First-principles data

rev-vdW-DF2//r2SCAN+rVV10 predicts that MoOF4 adsorbed on bare TiSi2(001) in the C54 phase (1.57 nm² cell) (remark: not checked against measurements; a lower, reacted state exists; the slab has a lower form) has a molecular adsorption energy (negative if bound) of -2.47 eV. optB88-vdW//r2SCAN+rVV10 predicts that MoCl5 adsorbed on a full inhibitor layer of aniline (bound by aniline → C6H6N* + ½ H2; 4.3 per nm²), less one molecule per cell, on clean (110) surface of NiAl (0.92 nm² cell) (remark: not checked against measurements; the inhibitors move aside, over an unknown barrier) has a molecular adsorption energy (negative if bound) of -2.26 eV. r2SCAN+rVV10 predicts that MoCl5 adsorbed on a full inhibitor layer of 3-hexyne (bound by hexyne → C6H9* + ½ H2; 3.0 per nm²) on clean (111) facet of Pt (1.67 nm² cell) (remark: not checked against measurements; the adsorbed precursor is ionized, so this holds only at about one per cell) has a molecular adsorption energy (negative if bound) of -1.70 eV. rev-vdW-DF2//r2SCAN+rVV10 predicts that bis(ethylcyclopentadienyl)ruthenium adsorbed on a full inhibitor layer of acetic acid (bound by AcOH → C2H3O2* + ½ H2; 6.8 per nm²), less one molecule per cell, on clean (0001) facet of Co (1.47 nm² cell) (remark: not checked against measurements) has a molecular adsorption energy (negative if bound) of -0.85 eV. optB88-vdW//r2SCAN+rVV10 gives tetrakis(dimethylamido)hafnium adsorbed on a full inhibitor layer of benzotriazole (bound by benzotriazole → C6H4N3* + ½ H2; 4.7 per nm²) on clean (111) facet of Cu (1.48 nm² cell) (remark: not checked against measurements) a molecular adsorption energy (negative if bound) of -0.88 eV. rev-vdW-DF2//r2SCAN+rVV10 gives MoO2Cl2 adsorbed on a full inhibitor layer of HCOOH (bound by HCOOH + NH2* → CHO2* + NH3; 4.3 per nm²) on a-Si3N4 with an areal density of 4.3 per nm² for NH2 and 4.3 per nm² for NH (1.16 nm² cell) (remark: not checked against measurements; one patch of a glass that a learned potential made; the slab has a lower form) a molecular adsorption energy (negative if bound) of -0.75 eV. rev-vdW-DF2//r2SCAN+rVV10 predicts that tris(acetylacetonato)ruthenium adsorbed on amorphous TiO2 surface bearing 4.1 OH groups per nm² (1.46 nm² cell) (remark: not checked against measurements; a lower, reacted state exists; one patch of a glass that a learned potential made) has a molecular adsorption energy (negative if bound) of -1.23 eV. rev-vdW-DF2//r2SCAN+rVV10 gives bis(cyclopentadienyl)ruthenium adsorbed on TiN(111) covered by a complete O layer continuing the N sublattice, with H on one third of the O atoms (0.93 nm² cell) (remark: not checked against measurements) a molecular adsorption energy (negative if bound) of -0.83 eV. r2SCAN+rVV10 predicts that tetrakis(dimethylamido)hafnium adsorbed on a full inhibitor layer of (3-aminopropyl)triethoxysilane (bound by APTES + H* → SiC7H18NO2* + C2H6O; 1.4 per nm²) on amorphous SiO2 with 4.1 OH per nm² (1.45 nm² cell) (remark: not checked against measurements; one patch of a glass that a learned potential made; the slab has a lower form) has a molecular adsorption energy (negative if bound) of -0.75 eV. HSE06-D3(BJ)//r2SCAN+rVV10 gives MoO2Cl2 adsorbed on a full inhibitor layer of butanethiol (bound by BuSH → C4H9S* + H*; 0.8 per nm²) on bare noncrystalline HfO2 (1.19 nm² cell) (remark: not checked against measurements; one patch of a glass that a learned potential made) a molecular adsorption energy (negative if bound) of -2.63 eV. r2SCAN+rVV10 predicts that (2,4-dimethylpentadienyl)(ethylcyclopentadienyl)ruthenium adsorbed on amorphous Ta2O5 surface bearing 4.7 OH groups per nm² (1.27 nm² cell) (remark: not checked against measurements; one patch of a glass that a learned potential made; the slab has a lower form) has a molecular adsorption energy (negative if bound) of -1.47 eV. optB88-vdW//r2SCAN+rVV10 gives bis(acetylacetonato)dioxomolybdenum adsorbed on a full inhibitor layer of aniline (bound by aniline → C6H6N* + ½ H2; 2.0 per nm²) on clean (110) facet of W (1.48 nm² cell) (remark: not checked against measurements) a molecular adsorption energy (negative if bound) of -4.18 eV. optB88-vdW//r2SCAN+rVV10 gives tetrakis(dimethylamido)hafnium adsorbed on Si0.5Ge0.5(100)-(2×1), with one H on each dimer atom (1.22 nm² cell) (remark: not checked against measurements; one random arrangement of the alloy) a molecular adsorption energy (negative if bound) of -0.87 eV. optB88-vdW//r2SCAN+rVV10 predicts that (3-aminopropyl)triethoxysilane adsorbed on amorphous Al2O3 with 7.2 OH per nm² (1.11 nm² cell) (remark: not checked against measurements; crowded by its periodic images; one patch of a glass that a learned potential made; the slab has a lower form) has a molecular adsorption energy (negative if bound) of -2.49 eV. rev-vdW-DF2//r2SCAN+rVV10 predicts that tetrakis(ethylmethylamido)hafnium adsorbed on a full inhibitor layer of acetic acid (bound by AcOH → C2H3O2* + ½ H2; 7.6 per nm²) on clean (0001) facet of Ru (1.57 nm² cell) (remark: not checked against measurements; the inhibitors move aside, over an unknown barrier) has a molecular adsorption energy (negative if bound) of -0.58 eV. r2SCAN+rVV10 gives H2 adsorbed on a full inhibitor layer of 1,3-dimethylimidazol-2-ylidene (bound by IMe → C5H7N2* + ½ H2; 2.6 per nm²) on clean (110) facet of Mo (1.54 nm² cell) (remark: this method missed its lab check on layers' densities and losses) a molecular adsorption energy (negative if bound) of -0.09 eV. optB88-vdW//r2SCAN+rVV10 gives bis(dimethylamino)dimethylsilane adsorbed on NH2/NH3-terminated AlN(0001), with NH2 on 3/4 and NH3 on 1/4 of the topmost Al atoms (1.00 nm² cell) (remark: not checked against measurements; the polar slab has an unscreened field) a molecular adsorption energy (negative if bound) of -0.76 eV. rev-vdW-DF2//r2SCAN+rVV10 predicts that H2 adsorbed on clean NiSi(010) facet (space group No. 62 in the Pnma setting, shortest lattice vector b) (1.13 nm² cell) (remark: not checked against measurements; the slab has a lower form) has a molecular adsorption energy (negative if bound) of -0.17 eV. rev-vdW-DF2//r2SCAN+rVV10 gives MoO2Cl2 adsorbed on a full inhibitor layer of (dimethylamino)trimethylsilane (bound by SiMe3(NMe2) + H* → SiC3H9* + C2H7N; 3.4 per nm²), less one molecule per cell, on dimerized Si(100)-(2×1) slab bearing one OH per dimer along one side of the row and one H per dimer along the other (1.18 nm² cell) (remark: not checked against measurements) a molecular adsorption energy (negative if bound) of -0.66 eV.